Relaxed structures from a DFT study of Al(N(CH3)3) adsorbed on Al/Ru-terminated RuAl(110)

They can include metastable forms and reference structures, such as a clean host or a free molecule. Learned potentials proposed many of the starting structures, and made any amorphous part.

A slab (Al33C3H9NRu32), relaxed in rev-vdW-DF2 with the first 32 atoms held:
78
Lattice="10.3674 0 0 -3.4558 9.7744 0 0 0 25" pbc="T T F"
Ru 0.864 1.222 6
Al 3.456 1.222 6
Ru 6.048 1.222 6
Al 8.639 1.222 6
Al 0 3.665 6
Ru 2.592 3.665 6
Al 5.184 3.665 6
Ru 7.776 3.665 6
Ru -0.864 6.109 6
Al 1.728 6.109 6
Ru 4.32 6.109 6
Al 6.912 6.109 6
Al -1.728 8.553 6
Ru 0.864 8.553 6
Al 3.456 8.553 6
Ru 6.048 8.553 6
Al 0 0 8.116
Ru 2.592 0 8.116
Al 5.184 0 8.116
Ru 7.776 0 8.116
Ru -0.864 2.444 8.116
Al 1.728 2.444 8.116
Ru 4.32 2.444 8.116
Al 6.912 2.444 8.116
Al -1.728 4.887 8.116
Ru 0.864 4.887 8.116
Al 3.456 4.887 8.116
Ru 6.048 4.887 8.116
Ru -2.592 7.331 8.116
Al 0 7.331 8.116
Ru 2.592 7.331 8.116
Al 5.184 7.331 8.116
Ru 0.863 1.222 10.218
Al 3.463 1.233 10.172
Ru 6.048 1.224 10.214
Al 8.635 1.224 10.205
Al 0.001 3.665 10.22
Ru 2.594 3.666 10.213
Al 5.184 3.665 10.216
Ru 7.774 3.664 10.214
Ru -0.865 6.107 10.213
Al 1.732 6.106 10.205
Ru 4.319 6.107 10.213
Al 6.903 6.097 10.172
Ru 0.866 8.554 10.213
Al 3.457 8.553 10.22
Ru 6.048 8.553 10.218
Al -1.727 8.553 10.259
Ru 7.783 0.032 12.306
Ru 4.294 2.407 12.298
Ru 9.476 2.426 12.305
Ru 0.892 4.904 12.306
Ru 6.073 4.923 12.298
Ru 7.716 7.241 12.347
Al -0.009 7.338 12.291
Ru 2.586 7.298 12.305
Al -3.441 9.764 12.313
Ru 2.657 0.087 12.351
Al 1.687 2.471 12.361
Al 6.874 2.47 12.35
Al -1.687 4.859 12.361
Al 3.493 4.861 12.351
Al 5.145 7.359 12.361
Al 1.768 9.745 12.361
Al -1.71 8.537 14.104
H -0.21 6.621 15.817
H 0.652 8.183 15.876
N -1.451 8.315 16.125
H 7.743 6.554 16.152
H 2.871 0.465 16.293
C -0.164 7.597 16.321
H 6.849 8.053 16.512
H 1.113 0.407 16.589
C -2.574 7.517 16.678
C -1.392 9.657 16.757
H 0.023 7.452 17.399
H -2.424 7.354 17.759
H -1.211 9.557 17.841

A slab (Al33C3H9NRu32), relaxed in rev-vdW-DF2 with the first 32 atoms held:
78
Lattice="10.3674 0 0 -3.4558 9.7744 0 0 0 25" pbc="T T F"
Ru 0.864 1.222 6
Al 3.456 1.222 6
Ru 6.048 1.222 6
Al 8.639 1.222 6
Al 0 3.665 6
Ru 2.592 3.665 6
Al 5.184 3.665 6
Ru 7.776 3.665 6
Ru -0.864 6.109 6
Al 1.728 6.109 6
Ru 4.32 6.109 6
Al 6.912 6.109 6
Al -1.728 8.553 6
Ru 0.864 8.553 6
Al 3.456 8.553 6
Ru 6.048 8.553 6
Al 0 0 8.116
Ru 2.592 0 8.116
Al 5.184 0 8.116
Ru 7.776 0 8.116
Ru -0.864 2.444 8.116
Al 1.728 2.444 8.116
Ru 4.32 2.444 8.116
Al 6.912 2.444 8.116
Al -1.728 4.887 8.116
Ru 0.864 4.887 8.116
Al 3.456 4.887 8.116
Ru 6.048 4.887 8.116
Ru -2.592 7.331 8.116
Al 0 7.331 8.116
Ru 2.592 7.331 8.116
Al 5.184 7.331 8.116
Ru 0.863 1.22 10.214
Al 3.456 1.222 10.22
Ru 6.05 1.223 10.213
Al 8.64 1.222 10.216
Al -0.009 3.654 10.172
Ru 2.591 3.664 10.214
Al 5.188 3.662 10.205
Ru 7.775 3.663 10.213
Ru -0.864 6.11 10.218
Ru 4.321 6.111 10.214
Al 6.912 6.109 10.22
Al -1.732 8.556 10.205
Ru 0.863 8.553 10.218
Al 3.463 8.564 10.172
Ru 6.048 8.554 10.214
Al 1.728 6.109 10.259
Ru -0.839 2.48 12.298
Ru 4.348 2.461 12.305
Ru 0.803 4.797 12.348
Al 3.445 4.895 12.293
Ru 6.04 4.855 12.305
Al 0.014 7.321 12.312
Ru -2.585 7.363 12.305
Ru 4.294 9.739 12.298
Ru -0.892 9.757 12.305
Al 5.143 0.028 12.361
Al 10.329 0.027 12.35
Al 1.769 2.416 12.361
Al 6.949 2.417 12.351
Al 8.599 4.916 12.361
Al 5.223 7.301 12.362
Ru 2.656 7.418 12.35
Al 1.743 6.097 14.104
H 2.964 4.034 15.858
H 4.047 5.453 15.868
N 1.989 5.898 16.128
H 0.572 4.329 16.21
H 3.127 7.68 16.237
C 3.159 5.005 16.335
H -0.091 5.951 16.533
H 1.384 7.886 16.547
C 0.767 5.288 16.708
C 2.249 7.233 16.723
H 3.335 4.863 17.415
H 0.901 5.133 17.792
H 2.425 7.134 17.808

A slab (Al33C3H9NRu32), relaxed in rev-vdW-DF2 with the first 32 atoms held:
78
Lattice="10.3674 0 0 -3.4558 9.7744 0 0 0 25" pbc="T T F"
Ru 0.864 1.222 6
Al 3.456 1.222 6
Ru 6.048 1.222 6
Al 8.639 1.222 6
Al 0 3.665 6
Ru 2.592 3.665 6
Al 5.184 3.665 6
Ru 7.776 3.665 6
Ru -0.864 6.109 6
Al 1.728 6.109 6
Ru 4.32 6.109 6
Al 6.912 6.109 6
Al -1.728 8.553 6
Ru 0.864 8.553 6
Al 3.456 8.553 6
Ru 6.048 8.553 6
Al 0 0 8.116
Ru 2.592 0 8.116
Al 5.184 0 8.116
Ru 7.776 0 8.116
Ru -0.864 2.444 8.116
Al 1.728 2.444 8.116
Ru 4.32 2.444 8.116
Al 6.912 2.444 8.116
Al -1.728 4.887 8.116
Ru 0.864 4.887 8.116
Al 3.456 4.887 8.116
Ru 6.048 4.887 8.116
Ru -2.592 7.331 8.116
Al 0 7.331 8.116
Ru 2.592 7.331 8.116
Al 5.184 7.331 8.116
Ru 0.863 1.222 10.218
Al 3.463 1.233 10.172
Ru 6.048 1.224 10.214
Al 8.635 1.225 10.205
Al 0 3.665 10.221
Ru 2.594 3.667 10.213
Al 5.184 3.665 10.216
Ru 7.774 3.664 10.214
Ru -0.865 6.107 10.213
Al 1.732 6.106 10.205
Ru 4.319 6.107 10.213
Al 6.903 6.098 10.173
Ru 0.866 8.554 10.213
Al 3.457 8.553 10.22
Ru 6.048 8.554 10.218
Al -1.728 8.553 10.259
Ru 7.784 0.032 12.306
Ru 4.293 2.407 12.298
Ru 9.476 2.426 12.305
Al 6.874 2.47 12.35
Ru 0.892 4.905 12.306
Ru 6.072 4.923 12.298
Ru 7.717 7.242 12.35
Al -0.01 7.338 12.289
Ru 2.586 7.298 12.305
Al -3.44 9.764 12.315
Ru 2.657 0.087 12.351
Al 1.687 2.471 12.361
Al -1.687 4.86 12.361
Al 3.493 4.861 12.351
Al 5.145 7.359 12.361
Al 1.768 9.745 12.361
Al -1.705 8.537 14.107
H -0.144 6.63 15.779
H 0.704 8.2 15.82
N -1.393 8.311 16.122
H 7.82 6.538 16.177
H 2.915 0.468 16.271
C -0.095 7.605 16.284
H 1.166 0.393 16.616
H 6.92 8.027 16.56
C -2.494 7.501 16.702
C -1.33 9.652 16.756
H 0.12 7.459 17.356
H -2.315 7.339 17.778
H -1.119 9.55 17.834

A slab (Al33C3H9NRu32), relaxed in rev-vdW-DF2 with the first 32 atoms held:
78
Lattice="10.3674 0 0 -3.4558 9.7744 0 0 0 25" pbc="T T F"
Ru 0.864 1.222 6
Al 3.456 1.222 6
Ru 6.048 1.222 6
Al 8.639 1.222 6
Al 0 3.665 6
Ru 2.592 3.665 6
Al 5.184 3.665 6
Ru 7.776 3.665 6
Ru -0.864 6.109 6
Al 1.728 6.109 6
Ru 4.32 6.109 6
Al 6.912 6.109 6
Al -1.728 8.553 6
Ru 0.864 8.553 6
Al 3.456 8.553 6
Ru 6.048 8.553 6
Al 0 0 8.116
Ru 2.592 0 8.116
Al 5.184 0 8.116
Ru 7.776 0 8.116
Ru -0.864 2.444 8.116
Al 1.728 2.444 8.116
Ru 4.32 2.444 8.116
Al 6.912 2.444 8.116
Al -1.728 4.887 8.116
Ru 0.864 4.887 8.116
Al 3.456 4.887 8.116
Ru 6.048 4.887 8.116
Ru -2.592 7.331 8.116
Al 0 7.331 8.116
Ru 2.592 7.331 8.116
Al 5.184 7.331 8.116
Ru 0.865 1.223 10.213
Al 3.451 1.225 10.205
Ru 6.047 1.221 10.218
Al 8.648 1.234 10.171
Al -0.001 3.665 10.216
Ru 2.59 3.664 10.214
Al 5.184 3.665 10.22
Ru 7.777 3.667 10.213
Ru -0.864 6.107 10.213
Al 1.72 6.099 10.173
Ru 4.319 6.107 10.214
Al 6.916 6.106 10.205
Al -1.728 8.552 10.22
Ru 0.864 8.553 10.218
Ru 6.048 8.554 10.213
Al 3.455 8.552 10.259
Ru 2.599 0.032 12.305
Ru 7.84 0.088 12.347
Ru 4.292 2.426 12.305
Ru 9.476 2.407 12.299
Al 1.69 2.47 12.35
Ru 0.889 4.923 12.297
Ru 6.075 4.905 12.306
Al 5.174 7.338 12.293
Ru 7.769 7.298 12.306
Al 1.742 9.765 12.313
Al 6.87 2.472 12.361
Al -1.691 4.86 12.351
Al 3.496 4.86 12.361
Ru 2.532 7.242 12.352
Al -0.039 7.359 12.361
Al -3.416 9.745 12.36
Al 3.475 8.542 14.104
H 5.239 6.895 15.862
H 5.868 8.565 15.858
N 3.77 8.405 16.128
H 7.813 0.661 16.233
H 2.863 6.495 16.223
C 5.148 7.885 16.333
H 6.08 0.365 16.543
H 1.764 7.86 16.537
C 2.776 7.473 16.715
C 3.64 9.76 16.72
H 5.361 7.805 17.412
H 2.951 7.369 17.799
H 3.835 9.718 17.804

A slab (Al33C3H9NRu32), relaxed in rev-vdW-DF2 with the first 32 atoms held:
78
Lattice="10.3674 0 0 -3.4558 9.7744 0 0 0 25" pbc="T T F"
Ru 0.864 1.222 6
Al 3.456 1.222 6
Ru 6.048 1.222 6
Al 8.639 1.222 6
Al 0 3.665 6
Ru 2.592 3.665 6
Al 5.184 3.665 6
Ru 7.776 3.665 6
Ru -0.864 6.109 6
Al 1.728 6.109 6
Ru 4.32 6.109 6
Al 6.912 6.109 6
Al -1.728 8.553 6
Ru 0.864 8.553 6
Al 3.456 8.553 6
Ru 6.048 8.553 6
Al 0 0 8.116
Ru 2.592 0 8.116
Al 5.184 0 8.116
Ru 7.776 0 8.116
Ru -0.864 2.444 8.116
Al 1.728 2.444 8.116
Ru 4.32 2.444 8.116
Al 6.912 2.444 8.116
Al -1.728 4.887 8.116
Ru 0.864 4.887 8.116
Al 3.456 4.887 8.116
Ru 6.048 4.887 8.116
Ru -2.592 7.331 8.116
Al 0 7.331 8.116
Ru 2.592 7.331 8.116
Al 5.184 7.331 8.116
Ru 0.865 1.223 10.214
Al 3.456 1.222 10.221
Ru 6.047 1.222 10.218
Al 0.008 3.677 10.172
Ru 2.593 3.667 10.213
Al 5.179 3.669 10.205
Ru 7.775 3.665 10.218
Ru -0.862 6.111 10.213
Al 1.728 6.109 10.216
Ru 4.318 6.108 10.214
Al 6.912 6.109 10.22
Al -1.723 8.55 10.205
Al 3.448 8.542 10.172
Ru 0.863 8.551 10.213
Ru 6.047 8.551 10.214
Al 8.639 1.221 10.259
Al 10.357 0.007 12.295
Al 6.925 2.434 12.311
Ru -0.8 2.53 12.347
Ru 4.327 2.476 12.305
Ru 0.839 4.852 12.298
Ru 6.021 4.87 12.306
Ru -2.563 7.348 12.305
Ru 2.618 7.368 12.298
Ru -0.871 9.742 12.306
Al 5.144 0.03 12.361
Al 1.768 2.415 12.361
Al 3.419 4.914 12.35
Al 8.6 4.914 12.361
Al 0.038 7.305 12.351
Al 5.225 7.303 12.361
Ru 4.258 9.684 12.35
Al 8.655 1.213 14.103
H 0.405 0.117 15.894
H 5.919 8.783 15.96
N 8.889 1.065 16.133
H 0.061 2.518 16.145
H 3.68 9.667 16.308
H 8.795 3.16 16.441
C 6.352 9.699 16.385
H 6.89 1.646 16.532
C 7.563 0.805 16.747
C 9.475 2.325 16.655
H 6.504 9.575 17.471
H -0.731 2.241 17.743
H 7.669 0.686 17.838
